Computed values

Calculations on tetragonal GeNbSb (space group P4/nmm) (-1.5% [110] uniaxial strain) with DFT (PBEsol) yield a mean transverse strain of 0.252 %.

Calculations on trigonal SSeW (space group P-3m1) (+1.2% [1-100] uniaxial strain) with PBE+D3(BJ) yield a mean transverse strain of -0.198 %.

With PBE+D3(BJ), we obtain for TiSeS (space group P-3m1) (+0.8% uniaxial strain along [11-20]) a mean transverse strain of -0.148 %.

With DFT (PBEsol), we obtain for tetragonal Al$_4$AuCu (space group I422) (+2% [001] uniaxial strain) a mean transverse strain of -0.475 %.

With DFT (PBEsol), we obtain for trigonal MgO$_2$Zn (space group P3m1) (+3% [11-20] uniaxial strain) a mean transverse strain of -1.172 %.

Calculations on AlN (+0.75% [11-20] uniaxial strain) with DFT (PBEsol) yield a mean transverse strain of -0.195 %.

Calculations on trigonal CoNiRuSi$_6$ (space group P3m1) (-1.5% [0001] uniaxial strain) with DFT (PBE) yield a mean transverse strain of 0.511 %.

Calculations on trigonal AgInNi (space group P3m1) (+2% [1-100] uniaxial strain) with DFT (PBEsol) yield a mean transverse strain of -0.900 %.

With DFT (PBE), we obtain for hexagonal C$_2$NbTa (space group P-6) (+1.5% [0001] uniaxial strain) a mean transverse strain of -0.571 %.

Calculations on trigonal GaInSb$_2$ (space group P3m1) (+2% [1-100] uniaxial strain) with DFT (PBE) yield a mean transverse strain of -0.460 %.

Calculations on tetragonal GeIrLa (space group I4$_1$md) (-0.8% [001] uniaxial strain) with DFT (r2SCAN) yield a mean transverse strain of 0.334 %.

Calculations on trigonal Mo$_3$S$_4$Se$_4$W (space group P3m1) (+3% [11-20] uniaxial strain) with PBE+D3(BJ) yield a mean transverse strain of -0.562 %.

With DFT (PBEsol), we obtain for rhombohedral Al$_3$GaO$_6$ (space group R-3) (+3% [0001] uniaxial strain) a mean transverse strain of -0.379 %.

With DFT (PBE), we obtain for tetragonal Ba$_3$O$_9$TaTi$_2$ (space group P4/mmm) (+1.5% [110] uniaxial strain) a mean transverse strain of -0.383 %.

With DFT (PBEsol), we obtain for tetragonal O$_2$Zr (space group P4$_2$/nmc) (-1.5% [110] uniaxial strain) a mean transverse strain of 0.336 %.

Calculations on T2-B$_2$SiV$_5$ (+3% [110] uniaxial strain) with DFT (r2SCAN) yield a mean transverse strain of -0.610 %.